With DFT (r2SCAN), we obtain for decohesion between adjacent (111) planes in cubic InSb (indium antimonide) (F-43m) (cleavage between adjacent In and Sb planes spaced 2.84 Å apart) a largest site magnetic moment with the two halves pulled rigidly apart by 1.9 Å of 0.12 μB, a largest site magnetic moment with the two halves pulled rigidly apart by 2.6 Å of 0.17 μB and a largest site magnetic moment with the two halves pulled rigidly apart by 3.6 Å of 0.18 μB.
With RPBE on rescaled PBEsol geometries, we obtain for a free-standing (111) slab, 1 nm thick, of cubic Ni (nickel) (Fm-3m) (5-layer slab) a largest atomic moment, m<sub>max</sub> of 0.68 μB, a minimum atomic magnetic moment m<sub>min</sub> (negative when opposite to the largest moment) of 0.66 μB and a net magnetic moment per 5-atom cell (sum of atomic moments) of 3.38 μB.
Calculations on a freestanding NW (wire axis ∥ [0001], D = 0.74 nm) of hexagonal Re (rhenium) (P6<sub>3</sub>/mmc) (periodic cell containing 13 atoms) with PBEsol on rescaled r2SCAN geometries yield a largest atomic moment, m<sub>max</sub> of 0.20 μB, a minimum atomic magnetic moment m<sub>min</sub> (negative when opposite to the largest moment) of -0.04 μB and a net magnetic moment per 13-atom cell (sum of atomic moments) of 1.34 μB.
Calculations on a freestanding NW (wire axis ∥ [001], D = 0.59 nm) of orthorhombic ZrSi<sub>2</sub> (zirconium disilicide) (Cmcm) (6 atoms/cell, cell formula Zr<sub>2</sub>Si<sub>4</sub>) with DFT (r2SCAN) (remark: magnetic here, unlike the bulk, perhaps spuriously) yield a largest atomic moment, m<sub>max</sub> of 0.44 μB, a minimum atomic magnetic moment m<sub>min</sub> (negative when opposite to the largest moment) of 0.00 μB and a net magnetic moment per 6-atom cell (sum of atomic moments) of 0.88 μB.
Calculations on a free-standing (10-10) slab, 1.17 nm thick, of hexagonal Ru (ruthenium) (P6<sub>3</sub>/mmc) (10 atomic planes, Ru termination top and bottom with bulk-truncated d<sub>12</sub> = 0.78 Å, ordered F adsorption on the top side, coverage 8.7 atoms/nm²) with RPBE on rescaled r2SCAN geometries (remark: functionals differ widely on its moments) yield a largest atomic moment, m<sub>max</sub> of 0.26 μB, a minimum atomic magnetic moment m<sub>min</sub> (negative when opposite to the largest moment) of -0.02 μB and a net magnetic moment per 11-atom cell (sum of atomic moments) of 0.25 μB.
With DFT (r2SCAN), we obtain for a freestanding NW (wire axis ∥ [001], D = 0.43 nm) of orthorhombic TiSi<sub>2</sub> (titanium disilicide) (Fddd) (axes chosen so that a < b < c, 9-atom Ti<sub>3</sub>Si<sub>6</sub> repeat unit) (remark: partly reconstructed from the ideal cut; magnetic here, unlike the bulk, perhaps spuriously; another spin state competes) a largest atomic moment, m<sub>max</sub> of 0.82 μB, a minimum atomic magnetic moment m<sub>min</sub> (negative when opposite to the largest moment) of -0.04 μB and a net magnetic moment per 9-atom cell (sum of atomic moments) of 1.66 μB.
With DFT (r2SCAN), we obtain for decohesion between adjacent (001) planes in tetragonal BaTiO<sub>3</sub> (barium titanate) (P4mm) (tetragonal perovskite, cut across a 1.97 Å interlayer spacing, O outermost on one fracture surface and Ba on the other) (remark: in r2SCAN the structure is unstable, or nearly so, even before it's strained; may depend on the slab's thickness) a largest magnetic moment on any atom after complete rigid separation of 0.18 μB.
Calculations on a free-standing 1.5 nm diameter [100] nanowire of Os2Al3 (I4/mmm) (40 atoms per repeat, as Al24Os16) with DFT (r2SCAN) (remark: magnetic here, unlike the bulk, perhaps spuriously; functionals differ widely on its moments; its moments gain little, and may vanish with more k-points) yield a largest atomic moment, m<sub>max</sub> of 0.29 μB, a minimum atomic magnetic moment m<sub>min</sub> (negative when opposite to the largest moment) of -0.26 μB and a net magnetic moment per 40-atom cell (sum of atomic moments) of 0.14 μB.
With RPBE on rescaled r2SCAN geometries, we obtain for a free-standing (001) slab, 2.95 nm thick, of tetragonal NbAs (niobium arsenide) (I4<sub>1</sub>md) (20 atomic planes, different top and bottom terminations (top: Nb), ordered array of 8.3 H adatoms per nm² on the upper surface) (remark: functionals differ widely on its moments) a largest atomic moment, m<sub>max</sub> of 0.00 μB.
Calculations on a free-standing (110) slab, 1.75 nm thick, of cubic HfN (hafnium nitride) (Fm-3m) (11-layer slab) with PBEsol on rescaled r2SCAN geometries yield a largest atomic moment, m<sub>max</sub> of 0.24 μB, a minimum atomic magnetic moment m<sub>min</sub> (negative when opposite to the largest moment) of 0.00 μB and a net magnetic moment per 22-atom cell (sum of atomic moments) of 0.52 μB.
With DFT (r2SCAN), we obtain for a freestanding NW (wire axis ∥ [10-10], D = 0.62 nm) of trigonal Ta<sub>2</sub>N (ditantalum nitride) (P-3m1) (12 atoms/cell, cell formula Ta<sub>8</sub>N<sub>4</sub>) (remark: magnetic here, unlike the bulk, perhaps spuriously; another spin state competes) a largest atomic moment, m<sub>max</sub> of 0.15 μB, a minimum atomic magnetic moment m<sub>min</sub> (negative when opposite to the largest moment) of 0.00 μB and a net magnetic moment per 12-atom cell (sum of atomic moments) of 1.22 μB.
With RPBE on rescaled r2SCAN geometries, we obtain for a freestanding NW (wire axis ∥ [100], D = 0.57 nm) of cubic OsSi (osmium monosilicide) (Pm-3m) (6 atoms/cell, cell formula Os<sub>3</sub>Si<sub>3</sub>) (remark: functionals differ widely on its moments; its moments gain little, and may vanish with more k-points) a largest atomic moment, m<sub>max</sub> of 0.06 μB, a minimum atomic magnetic moment m<sub>min</sub> (negative when opposite to the largest moment) of -0.01 μB and a net magnetic moment per 6-atom cell (sum of atomic moments) of 0.12 μB.